- SrLa2Ga3 (P4/mmm): MACE-MPA-0 (machine-learned potential) single-crystal elastic constant C44 30.38 GPa, VRH Poisson's ratio 0.273, longitudinal acoustic velocity (polycrystalline average) 3.489 km/s, speed of sound (shear waves, polycrystal) 1.951 km/s, Debye temperature derived from elastic moduli 213.9 K
- Hf2SnSe4Te2 (#156): rVV10 computed electronic band gap 0.00 eV